an unsupported (101) nanosheet comprising 5 cationic layers of t-Hf$_{0.5}$Zr$_{0.5}$O$_2$ (P42/nmc) (indexing basis (a, b, c) = (3.6, 3.6, 5.2) Å, interleaved Hf and Zr planes, ε$_∥$ = -1.5% (biaxial), both faces bare) was studied in r2SCAN+rVV10 (remark: not checked against measurements), where its cation interlayer distance d_1,2, counted from the positive polar face equals 2.934 Å, its cation interlayer distance d_2,3, counted from the positive polar face equals 2.990 Å, its cation interlayer distance d_3,4, counted from the positive polar face equals 2.989 Å and its cation interlayer distance d_4,5, counted from the positive polar face equals 2.939 Å. Within r2SCAN+rVV10, a freestanding anatase (I41/amd) TiO$_2$ (101) slab with 4 cation layers (2×1 slab model with a 39 Å² cross section, 4 H$_2$O added to each of its two faces) (remark: not checked against measurements) is found to have an interlayer spacing between cation layers 1 and 2 (numbered from the surface, averaged over both faces) of 3.517 Å and an interlayer spacing between cation layers 2 and 3 (numbered from the surface, averaged over both faces) of 3.501 Å. a free-standing (101) film of 2 cation layers cut from polar orthorhombic (Pmn21) HfO2 (indexed on a 3.4 × 5.1 × 3.8 Å cell, bare, faces named by its polarization as cut) was studied in r2SCAN+rVV10 (remark: not checked against measurements; the film left that phase as it relaxed, and what it became depends on the search), where its cation interlayer distance d_1,2, counted from the positive polar face equals 2.742 Å. Within r2SCAN+rVV10, an unsupported (112) nanosheet comprising 8 cationic layers of t-ZrO$_2$ (P42/nmc) ((a, b, c) = (3.6, 3.6, 5.2) Å for indexing, bare slab in a (2 × 1) simulation cell) (remark: not checked against measurements; it may have no barrier to the lower form; only metastable) is found to have an interlayer spacing between cation layers 1 and 2 (numbered from the surface, averaged over both faces) of 1.524 Å, an interlayer spacing between cation layers 2 and 3 (numbered from the surface, averaged over both faces) of 1.996 Å, an interlayer spacing between cation layers 3 and 4 (numbered from the surface, averaged over both faces) of 1.781 Å and an interlayer spacing between cation layers 4 and 5 (numbered from the surface, averaged over both faces) of 1.838 Å.